First-principles data

The band of the rock of CH3 bonded to Si (mixed with the torsion of OH bonded to Si; the 2nd highest in wavenumber of 3 such; one mode per cell) at the reacting site after the step O-H* + SiMe3(OMe) → O-SiMe2(OMe)* + CH4 on amorphous SiO2 surface model (OH coverage = 4.1 nm⁻²) (cell covering 1.5 square nanometres) was studied in DFT-PBEsol (remark: not checked against measurements; one small patch, and a learned potential made the glass; the product may have lower forms), where its IR intensity per cell from the dynamic dipole normal to the surface equals 8.1 km/mol. Within rev-vdW-DF2, the band of the rock of CH3 bonded to N (mixed with the antisymmetric N-C stretch of CH3 bonded to N; the 3rd highest in wavenumber of 3 such; 6 modes per cell) at the reacting site after the step O-H* + Hf(NMe2)4 → O-Hf(NMe2)3* + HNMe2 on (OH + H)/Ge(100)-(2×1) with one pair on every dimer and all pairs oriented alike along the row (cell covering 1.3 square nanometres) (remark: not checked against measurements; the product may have lower forms) is found to have an IR intensity per cell from the dynamic dipole normal to the surface of 12 km/mol. Within r2SCAN+rVV10, the band of the O-Si stretch of SiH bonded to Hf and two O (one mode per cell) at the reacting site after the step O-H* + SiH3(NSi2H6) → O-SiH3* + disilazane on (-111) facet of monoclinic HfO2 hydroxylated to 2.3 terminal and 2.3 bridging OH sites per nm² (cell covering 1.3 square nanometres) (remark: not checked against measurements; the product may have lower forms) is found to have an IR intensity per cell from the dynamic dipole normal to the surface of 37 km/mol. The band of the bend of SiH bonded to three Si (6 modes per cell) at the reacting site after the step AsH3(g) → AsH2* + H* (at two bonded surface atoms (bare Si and bare Si)) on otherwise H-saturated Si(110) surface (cell covering 1.3 square nanometres) was studied in r2SCAN+rVV10 (remark: not checked against measurements; the product may have lower forms), where its IR intensity per cell from the dynamic dipole normal to the surface equals 4.2 km/mol. Within DFT-PBEsol, the band of the bend of NH bonded to two Si (2 modes per cell) at the reacting site before the step Ru(chd)(CO)3 → Ru(chd)(CO)2* + CO (chd = 1,3-cyclohexadiene) on β-Si3N4(0001) with 6.0 NH2/nm² and 6.0 NH/nm² (cell covering 1.5 square nanometres) (remark: not checked against measurements) is found to have an IR intensity per cell from the dynamic dipole normal to the surface of 20 km/mol. The band of the Al-O stretch of OH bonded to Al (mixed with the Al-O stretch of O bonded to Al, Ga and Zn; the higher in wavenumber of 2 such; one mode per cell) at the reacting site after the step O-AlMe(OiPr)* + H2O → O-Al(OH)(OiPr)* + CH4 (earlier: AlMe2(OiPr) monomer binds at O-H and loses Me as CH4) on amorphous InGaZnO4 with 6.9 OH per nm² (1.2 nm² cell) was studied in DFT-PBEsol (remark: not checked against measurements; one small patch, and a learned potential made the glass; the product may have lower forms; rough, from few k-points), where its IR band intensity per simulation cell (sum over both field directions parallel to the surface) equals 37 km/mol. The band of the antisymmetric deformation of CH3 bonded to Si (6 modes per cell) at the reacting site after the step SiMe3Cl → SiMe3* + Cl* on bare TiN(100) (1.2 nm² cell) was studied in DFT-PBEsol (remark: not checked against measurements; the product may have lower forms), where its IR intensity per cell from the dynamic dipole normal to the surface equals 5.4 km/mol. Within r2SCAN+rVV10, the band of the bend of OH bonded to Ga (the higher in wavenumber of 2 such; one mode per cell) at the reacting site after the step O-H* + SiMe3(NMe2) → O-SiMe3* + HNMe2 on (110) surface of GaAs with one OH group bonded to each outermost gallium and one hydrogen atom to each outermost arsenic (cell covering 1.4 square nanometres) (remark: not checked against measurements; the product may have lower forms) is found to have an IR intensity per cell from the dynamic dipole normal to the surface of 9.4 km/mol. Within r2SCAN+rVV10, the band of the symmetric C-H stretch of CH3 bonded to Si (3 modes per cell) at the reacting site after the step Si-H* + SiMe3(NMe2) → Si-SiMe3* + HNMe2 on Si0.5Ge0.5(100)-(2×1) at 1 ML H coverage (one H on each dimer atom) (cell covering 1.2 square nanometres) (remark: not checked against measurements; one random arrangement of the alloy; the product may have lower forms) is found to have an IR intensity per cell from the dynamic dipole normal to the surface of 6.4 km/mol. The band of the bend of OH bonded to two Al (the 2nd highest in wavenumber of 3 such; 2 modes per cell) at the reacting site before the step O-H* + Si(nPr)Cl3 → O-Si(nPr)Cl2* + HCl on hydroxylated α-Al2O3(0001), with 15.3 bridging OH per nm² (1.4 nm² cell) was studied in DFT-PBEsol (remark: not checked against measurements; less sure, as it couples to atoms that were held; rough, from few k-points), where its IR band intensity per simulation cell (sum over both field directions parallel to the surface) equals 320 km/mol. The band of the In-O stretch of O bonded to In and Mo (one mode per cell) at the reacting site after the step MoO2Cl2 → MoO2Cl* + Cl* on InP(110), clean surface (cell covering 1.5 square nanometres) was studied in r2SCAN+rVV10 (remark: not checked against measurements; the product may have lower forms), where its IR intensity per cell from the dynamic dipole normal to the surface equals 0.0 km/mol. The band of the symmetric C-H stretch of CH3 bonded to Al (one mode per cell) at the reacting site after the step AlHMe2 → AlMe2* + H* on Mo(110) with no preadsorbed species (cell covering 1.1 square nanometres) was studied in DFT-PBEsol (remark: not checked against measurements; the product may have lower forms), where its IR intensity per cell from the dynamic dipole normal to the surface equals 3.9 km/mol. Within r2SCAN+rVV10, the band of the S-H stretch of weakly hydrogen-bonded SH bonded to three Zn (2 modes per cell) on cubic (zinc-blende) ZnS(110) with H2S adsorbed two-thirds molecularly and one-third dissociatively as SH and H, at one molecule per surface Zn site (cell covering 1.2 square nanometres) (remark: not checked against measurements) is found to have an IR intensity per cell from the dynamic dipole normal to the surface of 5.5 km/mol. Within rev-vdW-DF2, the band of the N-H stretch of hydrogen-bonded NH2 bonded to Ga (one mode per cell) at the reacting site after the step N-H* + SiMe3(NMe2) → N-SiMe3* + HNMe2 on (10-10) surface of GaN with one NH2 group bonded to each outermost gallium and one hydrogen atom to each outermost nitrogen (cell covering 1.0 square nanometres) (remark: not checked against measurements; the product may have lower forms) is found to have an IR intensity per cell from the dynamic dipole normal to the surface of 0.2 km/mol. Within rev-vdW-DF2, the band of the symmetric C-H stretch of CH2 bonded to C and three Ru (one mode per cell) at the reacting site before the step ZnEt* → Zn* + Et* (earlier: ZnEt2 dissociates at its bond to Et) on Ru(0001) with no preadsorbed species (cell covering 1.0 square nanometres) (remark: not checked against measurements) is found to have an IR intensity per cell from the dynamic dipole normal to the surface of 2.0 km/mol. Within rev-vdW-DF2, the band of the rock of CH3 bonded to N (mixed with the antisymmetric N-C stretch of CH3 bonded to N; the 3rd highest in wavenumber of 3 such; 6 modes per cell) at the reacting site after the step O-H* + Hf(NMe2)4 → O-Hf(NMe2)3* + HNMe2 on (10-10) surface of AlN with one OH group bonded to each outermost aluminum and one hydrogen atom to each outermost nitrogen (cell covering 0.9 square nanometres) (remark: not checked against measurements; the product may have lower forms) is found to have an IR intensity per cell from the dynamic dipole normal to the surface of 8.8 km/mol. Within DFT-PBEsol, the band of the skeletal bend at N bonded to two C and Hf (mixed with the skeletal bend at Hf bonded to three N and Si; torsion of CH3 bonded to N; 2 modes per cell) at the reacting site after the step Si-H* + Hf(NMe2)4 → Si-Hf(NMe2)3* + HNMe2 on 4H-SiC(0001), with one H on each top Si atom (1.0 nm² cell) (remark: not checked against measurements; the product may have lower forms; less sure, as it couples to atoms that were held) is found to have an IR intensity per cell from the dynamic dipole normal to the surface of 0.0 km/mol. Within rev-vdW-DF2, the band of the Cu-S stretch of S bonded to C and two Cu (mixed with the skeletal bend at S bonded to C and two Cu; skeletal bend at CH2 bonded to C and S; one mode per cell) at the reacting site after the step EtSH → SEt* + H* (EtSH dissociates at a bond to H) on bare Cu(111) (0.9 nm² cell) (remark: not checked against measurements; the product may have lower forms) is found to have an IR intensity per cell from the dynamic dipole normal to the surface of 1.2 km/mol. The band of the symmetric C-H stretch of CH3 bonded to C (the higher in wavenumber of 2 such; one mode per cell) at the reacting site after the step ZnEt2 → ZnEt* + Et* on Ir(111) with no preadsorbed species (cell covering 1.0 square nanometres) was studied in r2SCAN+rVV10 (remark: not checked against measurements; noisy force constants; the product may have lower forms), where its IR intensity per cell from the dynamic dipole normal to the surface equals 2.5 km/mol.